Compound & Method & Remark & Result \\
\hline
amorphous Al59B34Zr7 oxide & r2SCAN+rVV10 & a learned potential made the glass & volumetric mass density 3.053 g/cm³; E 125 GPa; mean number of nearest neighbours around a cation 4.30; average bond length 1.742 Å; formation energy relative to the pure elements -3.01 eV per atom \\
amorphous Ta$_{2}$O$_{5}$-La$_{2}$O$_{3}$-HfO$_{2}$ (42.9 mol% La$_{2}$O$_{3}$ and 9.5 mol% HfO$_{2}$, balance Ta$_{2}$O$_{5}$) & r2SCAN+rVV10 & a learned potential made the glass & volumetric mass density 7.373 g/cm³; E 82.1 GPa; mean number of nearest neighbours around a cation 6.54; average bond length 2.252 Å; formation energy relative to the pure elements -3.44 eV per atom \\
amorphous Ta$_{0.45}$Si$_{0.35}$Y$_{0.15}$Sc$_{0.05}$O$_{x}$N$_{y}$ (N/(N+O) = 0.4) & a learned potential & - & volumetric mass density 5.912 g/cm³; total atomic number density 73.74 atoms/nm³; mean cation co-ordination number 5.12 \\
amorphous Co55B31Cu7Fe7 & r²SCAN & a learned potential made the glass & volumetric mass density 7.923 g/cm³; mean coordination 11.8; average bond length 2.350 Å; formation energy relative to the pure elements 0.00668 eV per atom \\
amorphous SiO$_{2}$-Y$_{2}$O$_{3}$-Al$_{2}$O$_{3}$-B$_{2}$O$_{3}$ (18.2 mol% Y$_{2}$O$_{3}$, 16.8 mol% Al$_{2}$O$_{3}$ and 4.9 mol% B$_{2}$O$_{3}$, balance SiO$_{2}$) & r2SCAN+rVV10 & a learned potential made the glass & volumetric mass density 3.313 g/cm³; E 89.7 GPa; mean number of nearest neighbours around a cation 4.70; average bond length 1.905 Å; formation energy relative to the pure elements -3.22 eV per atom \\
amorphous Al$_{10}$B$_{30}$Co$_{17}$Fe$_{43}$ & r²SCAN & a learned potential made the glass & volumetric mass density 6.731 g/cm³; mean coordination 11.8; average bond length 2.403 Å; formation energy relative to the pure elements -0.0548 eV per atom \\
amorphous B$_{18}$C$_{5}$Fe$_{77}$ & r²SCAN & a learned potential made the glass & volumetric mass density 7.281 g/cm³; mean coordination 12.0; average bond length 2.459 Å; formation energy relative to the pure elements 0.0664 eV per atom \\
amorphous Ge$_{38}$In$_{16}$Se$_{46}$ & r2SCAN+rVV10 & a learned potential made the glass & volumetric mass density 5.178 g/cm³; E 36.1 GPa; mean coordination 3.28; average bond length 2.582 Å; formation energy relative to the pure elements -0.226 eV per atom \\
amorphous TiO$_{2}$-PbO (25 mol% PbO, balance TiO$_{2}$) & r2SCAN+rVV10 & a learned potential made the glass & volumetric mass density 5.407 g/cm³; E 85.2 GPa; mean number of nearest neighbours around a cation 5.80; average bond length 2.114 Å; formation energy relative to the pure elements -2.95 eV per atom \\
amorphous Si$_{0.69}$Zr$_{0.24}$B$_{0.07}$O$_{x}$N$_{y}$ (N/(N+O) = 0.3) & r2SCAN+rVV10 & a learned potential made the glass & volumetric mass density 3.183 g/cm³; E 102 GPa; mean number of nearest neighbours around a cation 4.28; average bond length 1.789 Å; formation energy relative to the pure elements -2.43 eV per atom \\
amorphous As$_{24}$Ge$_{11.5}$S$_{25.8}$Se$_{38.7}$ & a learned potential & - & volumetric mass density 3.576 g/cm³; total atomic number density 33.05 atoms/nm³; mean coordination number ⟨r⟩ 2.476 \\
amorphous La$_{2}$O$_{3}$-ZrO$_{2}$-TiO$_{2}$-HfO$_{2}$ (24.2 mol% La$_{2}$O$_{3}$, 22.4 mol% TiO$_{2}$ and 13.7 mol% HfO$_{2}$, balance ZrO$_{2}$) & r2SCAN+rVV10 & a learned potential made the glass & volumetric mass density 5.980 g/cm³; E 101 GPa; mean number of nearest neighbours around a cation 6.55; average bond length 2.259 Å; formation energy relative to the pure elements -3.67 eV per atom \\
amorphous Ge17S50Te33 & r2SCAN+rVV10 & a learned potential made the glass & volumetric mass density 3.847 g/cm³; E 16.4 GPa; mean coordination 2.41; average bond length 2.388 Å; formation energy relative to the pure elements -0.0852 eV per atom \\
amorphous Bi$_{2}$O$_{3}$-ZrO$_{2}$-HfO$_{2}$ (33.3 mol% Bi$_{2}$O$_{3}$ and 6.7 mol% HfO$_{2}$, balance ZrO$_{2}$) & r2SCAN+rVV10 & a learned potential made the glass & volumetric mass density 7.295 g/cm³; E 81.1 GPa; mean number of nearest neighbours around a cation 5.83; average bond length 2.202 Å; formation energy relative to the pure elements -2.58 eV per atom \\
amorphous B$_{2}$O$_{3}$/P$_{2}$O$_{5}$-doped SiO$_{2}$ (12.4 mol% B$_{2}$O$_{3}$ and 5.9 mol% P$_{2}$O$_{5}$) & r2SCAN+rVV10 & a learned potential made the glass & volumetric mass density 2.222 g/cm³; E 58.3 GPa; mean number of nearest neighbours around a cation 3.84; average bond length 1.569 Å; formation energy relative to the pure elements -2.80 eV per atom \\
amorphous Zr$_{0.5}$Hf$_{0.4}$La$_{0.1}$O$_{x}$N$_{y}$ (N/(N+O) = 0.44) & r2SCAN+rVV10 & a learned potential made the glass & volumetric mass density 7.394 g/cm³; E 142 GPa; mean number of nearest neighbours around a cation 6.01; average bond length 2.193 Å; formation energy relative to the pure elements -2.77 eV per atom \\
amorphous As24Ge11.5Se38.1Te26.4 & a learned potential & - & volumetric mass density 4.624 g/cm³; total atomic number density 30.89 atoms/nm³; mean coordination number ⟨r⟩ 2.503 \\
amorphous B$_{14}$Fe$_{70}$Zr$_{16}$ & r²SCAN & a learned potential made the glass & volumetric mass density 7.248 g/cm³; mean coordination 12.1; average bond length 2.608 Å; formation energy relative to the pure elements 0.00887 eV per atom \\
amorphous HfO$_{2}$-ZrO$_{2}$-Nb$_{2}$O$_{5}$ (20.1 mol% ZrO$_{2}$ and 5.8 mol% Nb$_{2}$O$_{5}$, balance HfO$_{2}$) & r2SCAN+rVV10 & a learned potential made the glass & volumetric mass density 8.160 g/cm³; E 135 GPa; mean number of nearest neighbours around a cation 6.42; average bond length 2.101 Å; formation energy relative to the pure elements -3.61 eV per atom \\
amorphous Hf68Lu32 oxynitride with 50% N & r2SCAN+rVV10 & a learned potential made the glass & volumetric mass density 9.755 g/cm³; E 144 GPa; mean number of nearest neighbours around a cation 5.63; average bond length 2.172 Å; formation energy relative to the pure elements -2.69 eV per atom \\
amorphous ZnO-SiO$_{2}$-In$_{2}$O$_{3}$-WO$_{3}$ (32.2 mol% SiO$_{2}$, 22.2 mol% WO$_{3}$ and 11.1 mol% In$_{2}$O$_{3}$, balance ZnO) & r2SCAN+rVV10 & a learned potential made the glass & volumetric mass density 5.054 g/cm³; E 65.3 GPa; mean number of nearest neighbours around a cation 4.63; average bond length 1.900 Å; formation energy relative to the pure elements -2.22 eV per atom \\
amorphous SiO$_{2}$-Al$_{2}$O$_{3}$-Y$_{2}$O$_{3}$ (16.7 mol% Al$_{2}$O$_{3}$ and 16.7 mol% Y$_{2}$O$_{3}$, balance SiO$_{2}$) & r2SCAN+rVV10 & a learned potential made the glass & volumetric mass density 3.291 g/cm³; E 92.2 GPa; mean number of nearest neighbours around a cation 4.73; average bond length 1.909 Å; formation energy relative to the pure elements -3.24 eV per atom \\
amorphous Ta$_{2}$O$_{5}$-doped SiO$_{2}$ (22 mol% Ta$_{2}$O$_{5}$) & a learned potential & - & volumetric mass density 3.914 g/cm³; total atomic number density 63.52 atoms/nm³; mean cation co-ordination number 4.434 \\
amorphous Si$_{0.61}$Y$_{0.39}$O$_{x}$N$_{y}$ (N/(N+O) = 0.3) & r2SCAN+rVV10 & a learned potential made the glass & volumetric mass density 3.823 g/cm³; E 115 GPa; mean number of nearest neighbours around a cation 4.97; average bond length 2.019 Å; formation energy relative to the pure elements -2.73 eV per atom \\